Simulation summary

| Crystal | Space group | System | experiment | Method | Remark | Result |
|---|---|---|---|---|---|---|
| Ga3AlB11P15 | P1 | - | - | PBEsol | - | calculated widest DOS gap near the Fermi level EF 0.294 eV; calculated occupied-unoccupied gap 0.294 eV |
| RbNbI6 | R-3 | - | - | HSE06 | doubtful | electron effective mass 1.13 m_0 |
| YTaN2 | Pnma | (010) surface plane, 4.8 Å thick film | - | PBEsol | - | electron work function 3.34 eV |
| HfS2 | R-3m | sheet, 2 layers | bulk HfS2 (P-3m1): band gap = 1.9 eV | HSEsol | - | calculated E_gap 1.89 eV |
| ScPt6Al | P4/mmm | neutral Pt-on-Al antisite, 32-atom cell, from the pure elements | - | HSE06 | doubtful: it includes the strain energy of another functional's geometry | E_f 4.04 eV |
| Ba2GaAl4Si3 | P-4m2 | neutral Ba on the Ga site (Ba_Ga), 40 atoms per supercell, pure elements as reference | - | LDA | doubtful: it includes the strain energy of another functional's geometry | E_f 2.57 eV |
| Ga2Al3PAs4 | R3m | neutral As vacancy (V_As) (site 4 of 4), 70-site supercell | - | GW (G0W0@r2SCAN) | - | calculated widest DOS gap near the Fermi level EF 0.857 eV; calculated occupied-unoccupied gap 0.642 eV |
| Mn2NiO8 | P-3 | two-dimensional (2D) nanosheet, 1 ML | - | r2SCAN+rVV10 | - | electron affinity 7.02 eV |
| ZrTa5Mo6 | C2/m | neutral Ta vacancy (V_Ta) (site 2 of 3), 24 atoms per supercell, pure elements as reference | - | optB88-vdW | doubtful: it includes the strain energy of another functional's geometry | E_f 4.32 eV |
| V6IrNi | Pm-3 | - | - | GAM | - | density of states within about 0.4 eV of the Fermi energy 1.093 states/eV per atom |
| Pd2SnTe3Se3 | Cm | neutral Se vacancy (V_Se) (next to 2 Pd and 1 Sn), 27 atoms per supercell, pure elements as reference | - | MACE-MPA-0 (machine-learned potential) | - | E_f 0.67 eV |
| CoPSe | P21/c | (100) surface plane, 5.5 Å thick film | - | PBEsol | - | electron work function 4.94 eV |